DFT results

Calculations on MnGeBr4 (space group C2/m) with r2SCAN+U+rVV10 yield a C44 of 17.3 GPa, a C55 of 7.7 GPa, a C66 of 6.1 GPa, a C15 of -0.1 GPa, a C25 of -0.3 GPa and a C35 of -5.9 GPa.